DFT results

## AlF3/α-AlF3(01-12) with one AlF3 unit added, added Al atom (originally bonded to 5 F) carrying 3 NMe2 (the surface has 3 F fewer), 1.92 nm² surface cell
r2SCAN+rVV10 results
Al Bader charge: 2.55 e
combined Bader charge of the ligands: -2.35 e
outward shift of the Al atom: 0.16 Å
shortest surface bond of the Al atom: 1.88 Å
number of remaining Al–surface bonds: 2

## gaseous MoF5(NHMe), name: pentafluoro(methylamido)molybdenum
r2SCAN-D4//ωB97X-D3(BJ) results
remark: not checked against measurements; the ion is at best metastable
adiabatic ionisation potential (AIP): 9.52 eV

## H interstitial defect in amorphous InGaZnO4, cooling rate = 3 K/ps, sample #6 (168 atoms), Fermi level at the CBM, relative to ½H2
DD-PBE0 results
remark: a learned potential made the glass; not checked against measurements
min. E_f over sites (charge state +1): -0.83 eV
E_form at the most stable site (q = -1, hydride only for q = -1): 0.43 eV
E_form at the most stable site (OH beside 2 trapped e⁻, q = -1): -0.21 eV

## Si (space group Fd-3m), in shear on (110) along [001], other stresses relaxed
r²SCAN results
stored elastic energy under 21% shear deformation: 225.6 meV atom⁻¹
stored elastic energy under 24.5% shear deformation: 303.4 meV atom⁻¹
stored elastic energy under 28% shear deformation: 387.8 meV atom⁻¹
stored elastic energy under 31.5% shear deformation: 474.5 meV atom⁻¹
stored elastic energy under 33.2% shear deformation: 517.8 meV atom⁻¹
stored elastic energy under 35% shear deformation: 554.2 meV atom⁻¹

## P at the hcp Ru Σ13 (31-40)[0001] symmetric tilt boundary, Ru substitutional site, 0.9 Å off the boundary plane, 1 solute/0.83 nm²
r²SCAN results
remark: this method missed its lab check
ΔE_seg (bulk Ru substitutional reference, negative = exothermic segregation): -0.92 eV

## (-111)-oriented monoclinic HfO2 after surface hydroxylation (2.3 × 10¹⁴ terminal and 2.3 × 10¹⁴ bridging OH groups/cm²), N atom (in C6H18HfN3; bonded to 2 C and Hf, and to Hf of the surface; one of 2 alike) of the adsorbed product of the step O-H* + HfCp(NMe2)3 → O-Hf(NMe2)3* + CpH, θ = 0.76 nm⁻²
r2SCAN on r2SCAN+rVV10 geometries results
remark: the product may have lower forms
atoms-in-molecules (AIM) charge on N in the ground state: -1.32 e
final-state partial charge on N from Bader analysis, including the charge of the core hole: -1.21 e
core-hole-induced increase in the adsorbate's Bader electron count (overestimates CT): 0.22
initial-state N 1s CLS range over like atoms (max − min): 0.17 eV

## a-SiO2 with an OH site density of 4.1 sites/nm², reaction [C2H3O2]* + Ru(EtCp)(NC4H4) → EtCp* + [C2H3O2]Ru(NC4H4) (Ru(EtCp)(NC4H4) = (ethylcyclopentadienyl)(pyrrolyl)ruthenium) at a full inhibitor layer of acetic acid (bound by AcOH + OH* → C2H3O2* + H2O; 3.4 per nm²), supercell area 1.45 nm², p_gas = 10 Pa
transition-state theory on optB88-vdW//r2SCAN+rVV10 results
remark: not checked against measurements; a higher saddle may lie on the way; from a constrained structure, not a true saddle; one patch of a glass that a learned potential made; the slab has a lower form; with estimated vibrations
log10 of the forward rate constant from the adsorbed state (s⁻¹) at 250 °C: -13.6

## amorphous In-Zn-O with In:Zn = 1:1, O atom (bonded to 2 In and 2 Zn; 2.87 Å from the defect) at an O vacancy holding one H (charge -1; as H on metal; the missing O was bonded to 2 In and 1 Zn; nearest metals In at 1.9 Å, Zn at 2.1 Å, In at 2.2 Å, In at 3.2 Å and Zn at 3.6 Å)
r²SCAN results
remark: not checked against measurements; a learned potential made the glass; the structure isn't a minimum in HSE06; it may ionize in a larger cell; metals trap two of the electrons, and in HSE06 such forms are almost never as stable as charge +1; without the cell's charged background, about 0.2 eV higher per unit of positive charge; with the core hole its sign may differ
O 1s binding energy shift without final-state effects, relative to the O average in the defect-free film: 0.48 eV
O 1s binding energy shift without final-state effects, relative to the same atom in the absence of the defect: -0.05 eV

## amorphous Al2O3 with an amorphous HfO2 overlayer, O atom (bonded to 2 Al at 1.73 to 2.11 Å and 1 Hf at 2.00 Å; 3.4 Å from the defect's centre; 0.5 Å into the amorphous Al2O3 from the interface) at interstitial H (charge +1; 1.9 Å into the amorphous Al2O3 from the interface) in a stack
PBEsol ΔSCF on HSE06 geometries results
remark: atoms' shifts narrowly missed their lab check; one small model of the interface
ΔEB(O 1s) relative to the same atom in the defect-free system: 0.16 eV
contribution of initial-state effects to the oxygen 1s XPS shift compared with the same atom without the defect: 0.17 eV
contribution of final-state screening to the oxygen 1s XPS shift compared with the same atom without the defect: -0.01 eV

## one Ar atom on free-standing monolayer h-BN with a six-atom hole (one ring) whose 6 rim atoms each carry one H
RPBE-D3(0) on r2SCAN+rVV10 geometries results
remark: r2SCAN+rVV10 missed its lab check on the few such cases measured
adsorption energy E_ads in the physisorbed state (negative when bound): -0.097 eV

## bare α-Al2O3(0001), C atom (bonded to 3 H and C; 2.5 Å above the adsorbate-free surface's top heavy atom; one of 2 alike) of intact adsorbed AlEt3, coverage 0.73 per nm²
HSE06 ΔSCF on r2SCAN+rVV10 geometries results
remark: its lab check passed, but had no case like this; at best metastable, as a reacted form is lower
C 1s XPS binding energy referred to the vacuum level of the surface before adsorption and calibrated to a single measured peak: 290.17 eV

## Nb-N scission by HF2⁻ at an oxidized Nb nitride surface (aqueous, cluster model NbO(OH)2-NHNbO(OH)2), explicit solvation by 3 further H2O, 1 mol dm⁻³ etchant, mechanism in which the metal first coordinates the new ligand
ωB97M-V/SMD//B3LYP-D4 results
remark: this method missed its lab check; the metal has fewer neighbors than in many solids, so may react far more easily than its film; the metal may hold too few waters; ωB97M-V's barriers on metals are below measured ones; forms with a further bridge, which can be much lower, were left out
ΔG‡ component at 25 °C from the electronic energy in vacuum: -44.6 kJ mol⁻¹
solvation contribution to the Gibbs free energy of activation (implicit solvent, 25 °C): 73.4 kJ mol⁻¹
ZPE correction to the activation free energy at 25 °C: 1.8 kJ mol⁻¹
thermal enthalpy contribution to the Gibbs free energy of activation at 25 °C: -3.4 kJ mol⁻¹
entropic contribution (−TΔS‡) to the Gibbs free energy of activation at 25 °C: 8.3 kJ mol⁻¹